Computed values

LAK with a full core hole on r2SCAN geometries predicts that an O atom (neighbours Ga at 1.80 Å (which has 4 O), Zn at 1.94 Å (4 O), Zn at 1.99 Å (5 O); 3.3 Å from the defect) at an O vacancy (charge 0; the missing O was bonded to 2 In, 1 Ga and 1 Zn; nearest metals Ga at 1.5 Å, Zn at 1.8 Å, In at 2.0 Å, In at 2.5 Å and Zn at 3.3 Å) in melt-quenched amorphous InGaZnO₄ (quench rate 3 K/ps) (1 eV line broadening, absolute energy scale set by the measured peak of ZnO) (remark: not checked against measurements; a learned potential made the glass) has a σ_peak (O K-edge absorption, 1st of 3 peaks) of 0.92 Mb, an O K-edge XAS peak cross-section (peak 2 of 3) of 0.98 Mb and an O K-edge NEXAFS cross section at the 3rd of 3 maxima of 0.39 Mb.
HSE06 predicts that an Al atom (bonded to 1 H at 1.76 Å and 4 N at 1.93 to 2.00 Å; bonded to the added H; 1.6 Å into the Al0.25Ga0.75N from the interface at the Ga face (0001) of GaN) at interstitial H (charge -1; 2.3 Å into the Al0.25Ga0.75N from the interface at the Ga face (0001) of GaN) in a stack of Al₀.₂₅Ga₀.₇₅N grown pseudomorphically on GaN(0001) (remark: one small model of the interface; the alloy is an ordered stand-in) has an aluminum partial atomic charge (IAO scheme, ground state) of 1.03 e.
HSE06 gives the Nᵢ–Zr(Al) pair in wurtzite AlN (P6₃mc) (energetically preferred configuration in each charge state) (remark: not checked against measurements) a ΔE_f (q = 0) at a hydrostatic volume change ΔV/V_0 = -1.5% of 350 meV, a ΔE_f (q = 0) at a hydrostatic volume change ΔV/V_0 = +1.5% of -338 meV, a ΔE_form (-2% biaxial strain, (001) plane, q = 0) of 1074 meV, a ΔE_form (+2% biaxial strain, (001) plane, q = 0) of -1001 meV, a formation energy at -1% strain under [100] uniaxial stress relative to the unstrained crystal, charge state 0, energetically most favourable orientation of 179 meV and a formation energy at +1% strain under [100] uniaxial stress relative to the unstrained crystal, charge state 0, energetically most favourable orientation of -189 meV.
r2SCAN+rVV10 predicts that Tb-doped, O-deficient tetragonal Hf₀.₅Zr₀.₅O₂ (P42/nmc) with Tb on 18.8% of cation sites and compensating vacancies on 4.69% of O sites (zero pressure, one Hf₁₃Zr₁₃Tb₆O₆₁ SQS) (remark: the tetragonal cell is distorted, and is tetragonal only on average; nearer to cubic than to tetragonal) has an ECN of O of 3.5 and a mean bond distance of O to its bonded neighbours of 2.170 Å.
HSE06 gives a C dangling bond (backed by three Si) with added Cl near the interface of Al2O3 on 4H-SiC(0001) (1.1 Å into the 4H-SiC from interface 2, the C face, (000-1), of 4H-SiC against Al2O3) (remark: one site in one model; the site was built around H, so may be tight; a lower structure may be missing; the passivant doesn't stay bonded at the defect; the defect moves or rebonds away from this site; its depth differs with its charge; not checked against measurements) a passivation reaction energy E_r w.r.t. Cl₂ molecules, with the Fermi energy at the centre of the 4H-SiC band gap (negative values exothermic) of 0.23 eV and a passivation energy ΔE_pass with HCl as precursor and 1/2 H₂ as by-product (negative = exothermic), E_F at midgap of 4H-SiC of 1.21 eV.
r2SCAN+rVV10 on rev-vdW-DF2 geometries predicts that an ordered monolayer of the thiol C12H23F3S (R-SH → RS* + H*, R = 12,12,12-trifluorododecyl, H* on a surface anion) on pristine GaN(101̄0) (packing density 2.43 molecules/nm², 2 per supercell) (remark: not checked against measurements) has a SAM formation energy per molecule vs the unfunctionalized surface and gas-phase precursor (negative if exothermic) of -3.85 eV.
HSE06 on r2SCAN geometries predicts that ZnSe (F-43m) with I on 3.12% of the Se sites (6.9×10²⁰ cm⁻³) (periodic array of neutral dopants, at the undoped r2SCAN lattice, no spin-orbit coupling) (remark: not checked against measurements; the sampled k-points may miss some valleys) has an electron Fermi energy referenced to the conduction band edge of 1.202 eV.
RPBE on rescaled r2SCAN geometries gives a freestanding (110) thin film (t = 5.06 nm) of AlNi (Pm3̄m) (25-atomic-layer-thick film) (remark: not checked against measurements) an excess energy with respect to bulk at 0 K of 0.043 eV atom⁻¹ and an effective surface energy γ_eff at 0 K (excess energy per nominal area) of 1.44 J m-2.
r2SCAN+rVV10 gives Ge(111), with one Cl on each top Ge atom, after adsorbing 6.4 Cl per nm² (1.25 nm² cell) (remark: a rebuilt layer, which a real surface needn't reach) a mean Bader charge of added Cl bonded to 1 Ge of -0.51 e and an average Cl-Ge distance for added Cl with 1 bonded Ge neighbors of 2.150 Å.
RPBE//r2SCAN+rVV10 predicts that the etch step (*N)(*O)2SiF + H2O(g) → (*O)2SiF(OH) + *NH (H2O breaking the Si-N back bond) on amorphous Si2N2O with 1.7 NH2, 3.4 OH and 3.4 NH per nm² (at the Si that starts bonded to F at 1.59, O at 1.62, O at 1.62 and N at 1.70 Å, whose 1.70 Å bond breaks, 1.18 nm² cell) (remark: not checked against measurements; its edge-sharing tetrahedra may be unusually reactive; one patch of a glass that a learned potential made; one site of one small amorphous model; the path runs on past a lower adduct; the surface is metastable, as it has a lower form) has an energy of the product state with respect to the non-interacting reactants of 0.32 eV.
HSE06 on r2SCAN geometries gives BAs (F-43m) at a substitutional Si doping level of 5.7×10²⁰ cm⁻³ (B-site dopant fraction x = 1.56%) (periodic dopants in the neutral charge state, lattice vectors of the r2SCAN-relaxed undoped host, spin-orbit effects omitted) (remark: this method missed its lab check) a Fermi energy referenced to the VBM of 1.959 eV, a conduction-electron optical mass m_opt of 0.328 mₑ and an unscreened free-carrier plasma energy of 1.55 eV.
TASK on r2SCAN geometries predicts that GaAlAs₂ (space group P-4m2) with 12.5% of the Ga atoms replaced by Cd (1.4×10²¹ cm⁻³) (chemically ordered alloy, periodic neutral impurities, r2SCAN lattice of the undoped host, spin-orbit coupling neglected) (remark: not checked against measurements) has a Fermi-surface band velocity as a fraction of the undoped band's, corrected for folding by the dopant superlattice of 0.93, an unfolded-band spectral weight at k_F of 70 %, a Cd character of the band at the Fermi surface of 7.0 % and a contribution of the replaced host atom to the band at the Fermi surface before doping of 1.8 %.
rev-vdW-DF2 predicts that hydrogen transfer from cyclo[CCHCHCHCH]* to the Al-terminated D0_23-ZrAl₃(110) surface, giving cyclo[CCCHCHCH]* + H* (remark: not checked against measurements) has a Δ_rE for separately adsorbed species of -0.02 eV.
rev-vdW-DF2 predicts that the reaction Ir(C2H4)2(Cp)* → Ir(C2H4)2* + (Cp)* on Ir(111) precovered with 1.2 (Cp) per nm² (1.61 nm² cell) (remark: this method missed its lab check on clean surfaces' barriers; any barrier to entering the layer is left out; DFT didn't follow the whole path) has an energy of the activated complex relative to the reactant in the gas phase of 0.12 eV.
RPBE gives IrO₂ (P4₂/mnm) (rutile type, shear system (010)[001], other stress components held at zero) a true shear stress at a shear strain of 1.4% of 1.52 GPa, a true shear stress at a shear strain of 3.5% of 3.81 GPa, a true shear stress at a shear strain of 7% of 7.61 GPa, a true shear stress at a shear strain of 10.5% of 11.4 GPa, a true shear stress at a shear strain of 14% of 15.1 GPa and a true shear stress at a shear strain of 17.5% of 18.7 GPa.
HSE06 on r2SCAN geometries predicts that an In atom (bonded to 5 O; to 6 O without the defect; 2.30 Å from the defect) at an O vacancy (charge +2; the missing O was bonded to 4 In; nearest metals In at 2.3 Å, In at 2.4 Å, In at 2.4 Å, Zn at 2.8 Å and In at 3.3 Å) in a-In–Ga–Zn–O with cation ratio In:Ga:Zn = 1:1:2 (remark: such values missed their lab check, which had only other elements; a learned potential made the glass; includes a lasting rearrangement of the glass) has a ¹¹⁵In quadrupolar coupling constant C_Q of -186 MHz.
TASK on r2SCAN+rVV10 geometries gives a short-circuited W(110)/Hf₀.₅Zr₀.₅O₂(001)/W(110) capacitor with a polar Pca2_1 film (8 cation planes thick, ordered alloy, bcc W strained to fit the film, abrupt single-domain model, polarization counted from cubic fluorite, with Sr in place of all the outermost cations and 1 O removed for each outermost cation at its top interface, polarized away from the top interface) (remark: not checked against measurements) an out-of-plane internal field E_int in the film (positive if parallel to the polarization) of 6.4 MV/cm.
r2SCAN+rVV10 gives the reaction Ge-Se + H2O → Ge-OH + H-Se of one molecule with one Ge-Se bond in vitreous GeSe₂ (post-reaction structure for a 2.39 Å scissile bond chosen as representative, where the attacked germanium had 4 Se ligands and the leaving selenium bound 2 Ge at 78° to the bond) (remark: a learned potential made the glass) a QTAIM charge of the attacked Ge center of 1.35 e, a QTAIM charge of the leaving Se atom of -0.18 e, a net Bader charge on the reacting molecule's O of -1.24 e and a transferred-H Bader charge of -0.04 e.
r2SCAN ΔSCF on r2SCAN+rVV10 geometries gives a surface O atom (bonded to 2 Sn, and to In of the adsorbate; 0.7 Å below the adsorbate-free surface's top heavy atom) beside the adsorbed product of the step O-H* + InMe3 → O-InMe2* + CH4 on hydroxylated rutile SnO2(110), with 4.7 terminal OH and 4.7 bridging OH per nm² (coverage 0.78 per nm²) (remark: its lab check passed, but had no case like this; the product may have lower forms) an O 1s core ionization energy (relative to the vacuum level of the surface with no adsorbate, calibrated using one experimental peak) of 535.82 eV, an E_B(O 1s) − E_B(substrate O 1s) of -0.18 eV, an initial-state part of BE(O 1s) − BE(substrate O 1s) of -0.24 eV and a screening component of the substrate-referenced oxygen 1s binding-energy shift of 0.06 eV.
r2SCAN+rVV10 predicts that a zero-bias junction of w-AlN(0001) with Ti-terminated TiN(111) on both sides (8 cation planes thick, rock-salt TiN strained to fit the film, abrupt single-domain model, with 2/3 N added for each outermost cation at its top interface, polarized toward the top interface, at the interface that the polarization points toward) (remark: not checked against measurements) has a N(film)–Ti(electrode) contacts per unit interface area of 24.0 per nm², a shortest distance from a film nitrogen atom to an electrode titanium atom of 2.01 Å, an average N(film)–Ti(electrode) contact distance of 2.01 Å, an Al(film)–Ti(electrode) contacts per unit interface area of 8.0 per nm², a shortest distance from a film aluminum atom to an electrode titanium atom of 3.37 Å and an average Al(film)–Ti(electrode) contact distance of 3.37 Å.
r²SCAN predicts that polar orthorhombic (Pca21) Hf0.75Zr0.25O2 with Mg on 3.12% of the cation sites and compensating vacancies on 1.56% of the O sites (stress-free, one quasi-random Hf23Zr8MgO63 cell, uniform polarization reversal with oxygen crossing the cation planes, through Pbcm) (remark: not checked against measurements) has an energy barrier to polarisation reversal, ΔE_b of 160.9 meV per formula unit, an energy of the switched state relative to the initial state, with the dopant sites unchanged of -2.3 meV per formula unit and a spontaneous polarisation along c, taken as half the switched charge of 67.6 μC cm⁻².
r²SCAN gives a Ga atom (bonded to 4 O; 2.67 Å from the defect) at an O vacancy with one H 3.5 Å away (charge -1; as H on metal; the missing O was bonded to 2 In and 1 Zn; the metals nearest to the vacant site are In at 1.6 Å, Zn at 1.7 Å, Zn at 1.8 Å, In at 3.6 Å and Zn at 4.0 Å) in a-In–Ga–Zn–O with cation ratio In:Ga:Zn = 2:1:2 (remark: such values missed their lab check; a learned potential made the glass; metals trap two of the electrons, and in HSE06 such forms are almost never as stable as charge +1) a C_Q(⁷¹Ga) of 14.9 MHz and an electric-field-gradient (EFG) asymmetry η of 0.58.
transition-state theory with Eckart tunneling on PW6B95-D3(BJ)//ωB97X-D3(BJ) gives the reaction RhCl(PF₃)₂(g) + SiHCl₃(g) → Rh(SiCl₃)(PF₃)₂(g) + HCl(g) (remark: not checked against measurements; overstated, as the saddle lies below the reactants) a log₁₀ of the rate coefficient in cm³ molecule⁻¹ s⁻¹ at 100 °C in the high-pressure limit of -14.4, a log₁₀ of the rate coefficient in cm³ molecule⁻¹ s⁻¹ at 200 °C in the high-pressure limit of -14.6, a log₁₀ of the rate coefficient in cm³ molecule⁻¹ s⁻¹ at 300 °C in the high-pressure limit of -14.7 and a log₁₀ of the rate coefficient in cm³ molecule⁻¹ s⁻¹ at 400 °C in the high-pressure limit of -14.7.
PBEsol ΔSCF on r2SCAN geometries gives the Pt(Si) defect in beta-N₄Si₃ (charge -2, atom: N with 2 Si at 1.67 to 1.69 Å and 1 Pt at 2.01 Å, 2.0 Å from the defect) (remark: such values missed their lab check; the ground state's spin is unsure) a N 1s XPS chemical shift vs. the equivalent site in the defect-free crystal of -1.64 eV and a N 1s XPS chemical shift vs. the mean of all nitrogen sites in the defect-free crystal of -1.92 eV.